PBEsol run on CsCl-type LuPd finished: density of states within about 0.2 eV of the Fermi level = 0.537 states/eV per atom, mean Fermi velocity = 8.028 10⁵ m/s, shear modulus (Hill average) = 41.71 GPa, Young's modulus (Hill average) = 111.4 GPa, elastic constant C11 = 162.1 GPa, elastic constant C12 = 87.86 GPa
r²SCAN run on monoclinic KLu2NbO6 (C2/m) finished: static permittivity = 16.8
r²SCAN+SOC run on TaVN2 (Cmc21) finished: volume = 9.7 Å³/atom
RS-DDH run on trigonal CsLaS2O8 (P-3m1) finished: calculated smallest direct gap = 9.078 eV
HSE06 run on Bi2Sn3P6 (R3m), on the lattice of Bi2Sn3As6 finished: density of states within about 0.4 eV of the Fermi level = 0.188 states/eV per atom
PBEsol+DMFT run on SrNiCu2 (R-3m) finished: largest lasting moment of a d shell in the paramagnet = 0.110 μB, largest instantaneous moment of a d shell = 0.939 μB, mass enhancement of the quasiparticles = 1.282
HSEsol run on tetragonal Ta2NbWGe2Si6 (I4mm) (remark: doubtful) finished: energy of mixing from TaWGeSi3 and TaNbGeSi3 in the P4mm structure = -2.121 meV/atom
HSE06 run on tetragonal LuOs2Al2B (P4/mmm) finished: density of states within about 0.2 eV of the Fermi level = 0.259 states/eV per atom, shear modulus (Hill average) = 105.0 GPa, Young's modulus (Hill average) = 262.9 GPa, elastic constant C11 = 434.7 GPa, elastic constant C12 = 97.42 GPa, elastic constant C13 = 63.80 GPa
LDA run on HfSe2 (P63mc) (remark: without LO-TO splitting) finished: top optical phonon = 227 cm-1
r²SCAN+SOC run on hexagonal Ti2Sn (P6_3/mmc), under 8 GPa (remark: doubtful: the average over energy may be far from the value at the Fermi level itself, and can even change the other way) finished: density of states within about 0.2 eV of the Fermi level = 0.418 states/eV per atom
PET-OMat-S (machine-learned potential) run on Ca2LaY (P4mm) finished: volume = 38.3 Å³/atom
r²SCAN+D3(BJ) run on monoclinic Sn2O3 (C2/m), -2% (001) biaxial strain (remark: without LO-TO splitting) finished: top optical phonon = 693 cm-1
SCAN run on rhombohedral Y2PTe (R-3m) finished: volume = 25.8 Å³/atom
PBEsol run on orthorhombic ordered MnFeHf0.5Zr0.5Si2 (C222) (remark: without LO-TO splitting) finished: top optical phonon = 514 cm-1
PBEsol run on Na3Ba2CaP2As (Amm2) finished: transverse speed of sound in a polycrystal = 2.650 km/s, elastic Debye temperature = 293.9 K
PBEsol run on orthorhombic AgRuGa (Pmmm) (remark: doubtful) finished: mean Fermi velocity = 5.145 10⁵ m/s